Calculated properties

We ran optB88-vdW//rev-vdW-DF2 on Pt(111): cyclo[CH2CH2CH2CH2CH]* → cyclo[CH2CH2CH2CHCH]* + H* (remark: the same calculation in rev-vdW-DF2 missed its lab check) and found that its forward activation barrier from the adsorbed reactant is 0.60 eV.
We ran HISS on the nitrogen dangling bond with two N–Si back bonds near the interface between SiO2 and Si3N4 (4.9 Å into the amorphous Si3N4 from interface 1, total charge +1, reaction: N-H → bare N + H on a nearby anion) (remark: one path at one site in one model; may include a change elsewhere in the stack; the products have a lower arrangement; not checked against measurements) and found that its energy of the final state relative to the neutral passivated site alone and a hole at the valence edge of amorphous Si3N4 is 1.00 eV.
When a Ga atom (bonded to 4 O; 2.17 Å from the defect) at an O vacancy (charge +2; the missing O was bonded to 1 Ga and 3 Zn; nearest metals Zn at 2.0 Å, Zn at 2.0 Å, Ga at 2.2 Å, Zn at 2.8 Å and Ga at 3.0 Å) in amorphous oxide with a metal composition of In:Ga:Zn = 1:3:6 is calculated with r2SCAN (remark: not checked against measurements; a learned potential made the glass; includes a lasting rearrangement of the glass; without the cell's charged background, about 0.2 eV higher per unit of positive charge; with the core hole its sign may differ), the initial-state ΔBE(Ga 1s) vs. the Ga mean in the defect-free film is 0.41 eV and the Ga 1s binding energy shift without final-state effects, relative to the same atom in the absence of the defect is 0.34 eV.
We ran r2SCAN ΔSCF on r2SCAN+rVV10 geometries on a surface O atom (bonded to H and 2 Hf; donating an H bond to I; 0.1 Å above the adsorbate-free surface's top heavy atom) beside reacted HI (split into I (on Hf) and H (on O)) on clean (-111)-oriented monoclinic HfO2 surface (surface coverage 0.76 nm⁻²) (remark: its lab check passed, but had no case like this; other products may be lower) and found that its EB(O 1s) (adsorbate-free surface E_vac = 0, calibrated to one experimental line) is 536.86 eV, its oxygen 1s core-electron binding energy shift (ΔCEBE) from the same level in the substrate is 1.37 eV, its O 1s BE shift from the substrate line (initial-state part only) is 0.37 eV and its relaxation contribution to the O 1s chemical shift with respect to the substrate peak is 1.00 eV.
When V_O + H near the interface of a-La2O3 on a-SiO2 (1.8 Å into the a-La2O3 from interface 1) is calculated with HSE06 (remark: one site in one model; the passivant doesn't stay bonded at the defect; this method missed its lab check), the one third of the trace of the 139La hyperfine tensor A, atom with the most spin, charge state +2 is 475.3 MHz.
We ran HSE06 on r2SCAN geometries on an O vacancy with one H 2.5 Å away (charge 0; as H on metal; the missing O was bonded to 3 In; the metals nearest to the vacant site are In at 2.1 Å, In at 2.1 Å, In at 2.2 Å, Zn at 2.9 Å and Ga at 3.5 Å) in a-InGaZnO4 obtained at a quenching rate of 3 K ps⁻¹ (remark: not checked against measurements; a learned potential made the glass; it may ionize in a larger cell; this form is never the stable one in HSE06) and found that its overall ESR hyperfine broadening from In, Ga and H nuclei (standard deviation σ) is 165.5 mT, its standard deviation σ of the entire In, Ga and H hyperfine pattern in ESR after removing the nucleus with the largest contribution is 105.8 mT and its normalized participation ratio of the spin density (~170-atom cell) is 0.080.
When B on Ga's site next to a vacancy of As in zinc-blende GaAs (F-43m) (charge 0, spin 1/2, about Cs symmetry, nucleus: Ga with 4 As at 2.45 to 2.47 Å, 3.63 Å from the atom with the most spin, mean of 3 alike) is calculated with HSE06 (remark: this charge is never the stable one), the ∫(ρ↑ − ρ↓) dV over the atom's Voronoi cell is 0.041 electrons, the spin-up minus spin-down s occupation in the atom's PAW sphere is 0.021 electrons, the l = 1 component of the spin population in the atom's PAW sphere is 0.016 electrons and the Nd↑ − Nd↓ in the atom's PAW sphere is 0.003 electrons.
When Ga_Si near the SiO2/Al0.25Ga0.75N heterointerface on the polar faces (a-SiO2/Al0.25Ga0.75N(000-1) N-face, interface 2, 2.0 Å into the a-SiO2, site bonded to 1 N and 3 O) is calculated with HSE06 (remark: one site in one model; this method missed its lab check), the one third of the trace of the 14N hyperfine tensor A, atom with the most spin, charge state 0 is 31.1 MHz.
When the third TS of the aqueous SiF3-OSiH3 + H3PO4 reaction (Si-O bond-breaking pathway, cluster model of SiO2) (6 further explicit waters, etchant at 1 mol/L, associative path; at this point: 3 H transfers) is calculated with B3LYP-D4/C-PCM, the Si-O bond distance (bond to the leaving group) is 1.835 Å and the imaginary frequency (absolute value) is 672 cm^-1.
We ran ωB97M-V/C-PCM//B3LYP-D4 on wet-chemical Si-H bond oxidation by aqueous H2O2 in a Si(SiH3)3-H cluster representing silicon (single-step oxidation, etchant concentration 1 mol L⁻¹, no added explicit H2O) (remark: this method missed its lab check; the change with temperature is unreliable; a closed shell was kept, though an open one is lower; B3LYP-D4 and ωB97M-V disagree, so the saddle may be misplaced; probably too high, as this functional overestimates saddles with a long O-O bond) and found that its lg(k/s⁻¹) per bond from Eyring theory at 80 °C and c(etchant) = 1 mol/L is -16.1.
We ran ωB97M-V//ωB97X-D3(BJ) on the reactant complex of the gas-phase abstraction Ti(CH3CH(CH3)O)4 + OH → Ti(CH3CH(CH3)O)3(CH3C(CH3)O) + H2O (doublet) (remark: not checked against measurements) and found that its enthalpy change from the free reactants at 298 K is -28.0 kJ/mol.
When Zn migration by the vacancy mechanism in W2C (P-31m) (on W's site, paired with a vacancy of W, rich limits set by the pure elements or spontaneous vacancies, ignoring other compounds) is calculated with RPBE on r2SCAN geometries (remark: the same calculation in r2SCAN missed its lab check; diffusion in real samples may be far faster), the Ea for diffusion, equilibrium cv, W-rich is 4.08 eV and the Ea for diffusion, equilibrium cv, C-rich is 4.02 eV.
When an ordered monolayer of the sulfonic acid C12H26O3S (R-SO3H → RSO3* + H*, R = dodecyl, H* on a surface anion) on bare tetragonal SrTiO3(001), TiO2-ended (3.3 molecules per nm², 1 per cell) is calculated with rev-vdW-DF2, the count of tail torsion angles in the gauche state is 0 per cell, the average number of molecule–surface bonds is 2 per molecule and the mean d(O_mol–Ti_surf) is 2.09 Å.
We ran r2SCAN+rVV10//rev-vdW-DF2 on the reaction Al(CH3)2Cl* → Al(CH3)2* + Cl* on Rh(100) (remark: the same calculation in rev-vdW-DF2 missed its lab check; it probably has a faster way to split) and found that its forward activation barrier from the adsorbed reactant is 0.23 eV and its transition-state energy referenced to the vapour-phase reactant is -2.49 eV.
We ran r2SCAN+rVV10 on rev-vdW-DF2 geometries on an ordered monolayer of the sulfonic acid C10H5F17O3S (R-SO3H → RSO3* + H*, R = 1H,1H,2H,2H-perfluorodecyl, H* on a surface anion) on bare GaN(10-10) (2.43 molecules per nm², 2 per cell) (remark: not checked against measurements) and found that its energy change per molecule on reaction of the gas with the uncoated surface (negative if energy is released) is -4.92 eV.
We ran HSE06 on Al on Si's site next to Ti on Hf's site in HfSiO4 (I41/amd) (charge 0, spin 1/2, about Cs symmetry, nucleus: Al with 4 O at 1.70 to 1.83 Å, part of the defect, 1.83 Å from the atom with the most spin) (remark: the isotropic part lacks core polarization) and found that its isotropic hyperfine parameter a for ²⁷Al is -21.1 MHz and its b(²⁷Al) = (A∥ − A_iso)/2 is 1.46 MHz.
We ran LDA on polar orthorhombic (space group No. 29) Hf0.5Zr0.5O2 with Mg on 3.12% of cation sites, compensating V_O on 1.56% and uncompensated V_O on 1.56% of O sites (zero stress, single Zr16Hf15MgO62 SQS, homogeneous polarization switching via Pbcm, O ions crossing the cation planes) (remark: not checked against measurements) and found that its energy barrier to polarisation reversal, ΔEb is 139.3 meV per formula unit, its end-point energy difference of the switching path (final minus initial) at fixed dopant arrangement is 7.7 meV per formula unit and its Ps = ΔP/2 along the c axis is 66.3 μC/cm2.
We ran r2SCAN on an O atom (bonded to 1 In and 2 Ga; 3.00 Å from the defect) at interstitial H (charge -1; as a hydroxyl; nearest metals Ga at 2.4 Å, In at 2.5 Å, In at 2.8 Å, In at 3.0 Å and In at 3.6 Å) in amorphous oxide with a metal composition of In:Ga:Zn = 3:2:1 (remark: such values missed their lab check; a learned potential made the glass; it may ionize in a larger cell; metals trap two of the electrons, and in HSE06 such forms are almost never as stable as charge +1; the sign means little, as η is near 1) and found that its C_Q(¹⁷O) is 4.19 MHz and its EFG asymmetry parameter η is 0.93.
When a complex of a gallium-for-aluminum substitution and an yttrium-for-aluminum substitution in alpha-Al2O3 (R-3c) (charge +1, spin 1/2, about C1 symmetry, nucleus: Ga with 5 O at 1.84 to 2.10 Å, part of the defect, 2.44 Å from the atom with the most spin) is calculated with r2SCAN on HSE06 geometries, the ⁶⁹Ga nuclear quadrupole coupling eQV_zz/h is 25.6 MHz and the ∫(ρ↑ − ρ↓) dV over the atom's Voronoi cell is -0.002 electrons.
When O at a vacancy trap on the C sublattice of Ta2C (tantalum carbide) (P-3m1) is calculated with RPBE on rescaled r2SCAN geometries (remark: not checked against measurements), the log₁₀(N_vac/N_host) for a trapped O fraction of 0.5 at T = 100 °C is -33.0, the log₁₀(N_vac/N_host) for a trapped O fraction of 0.5 at T = 400 °C is -18.6 and the log₁₀(N_vac/N_host) for a trapped O fraction of 0.5 at T = 800 °C is -11.8.
When the reaction SiCl3* → SiCl2* + Cl* (decomposition of an adsorbed fragment; the group's Cl moves to a surface Ge atom that is bonded to its site, and its Si atom bonds to a surface Ge atom that is bonded to its site) at neighbouring atoms of two dimers in one row (Ge-SiCl3 and Ge-Cl) on (001)-(2×1) surface of Ge, clean away from the reaction site (2.56 nm² surface cell) is calculated with RPBE//r2SCAN+rVV10 (remark: not checked against measurements; a state with two lone dangling bonds may have a lower, spin-polarized form), the reaction energy (negative = exothermic) is 0.80 eV.
We ran rev-vdW-DF2 on r2SCAN+rVV10 geometries on the reaction Ge-S + H2 → Ge-H + H-S of one molecule with one Ge-S bond in GeS2 with an amorphous structure (scission of one 2.14 Å bond chosen for its low-energy product, with 3 S around the attacked germanium and 2 Ge subtending 104° at the leaving sulfur) (remark: barely checked against measurements; a learned potential made the glass; probably about 0.2 eV too low, to judge by coupled cluster on molecules; the attacked bond doesn't fully break) and found that its barrier height ΔE‡ relative to the infinitely separated molecule and glass is 1.19 eV and its barrier to reaction from the molecule's energetically most favourable state beside the bond is 1.30 eV.
When an O atom (bonded to 2 In and 1 Zn; 2.89 Å from the defect) at an O vacancy holding one H (charge -1; as H on metal; the missing O was bonded to 3 In; nearest metals In at 1.8 Å, In at 2.1 Å, In at 2.4 Å, In at 3.4 Å and In at 3.6 Å) in In-Zn-O in the amorphous phase (In:Zn at. ratio 5:1) is calculated with LAK on r2SCAN geometries (remark: such values missed their lab check; a learned potential made the glass; it may ionize in a larger cell; metals trap two of the electrons, and in HSE06 such forms are almost never as stable as charge +1), the C_Q(¹⁷O) is 4.40 MHz.
When a Si dangling bond (backed by three Si) near the interface of SiO2 on Si(001) (model 3) (0.8 Å into the Si from interface 2, total charge 0, reaction: Si• + HF → Si-F + H) is calculated with LC-ωPBE (remark: one path at one site in one model; the released atom ends up bonded, not free; the products have a lower arrangement; not checked against measurements), the EFS relative to neutral DB + HF(g) is -0.15 eV.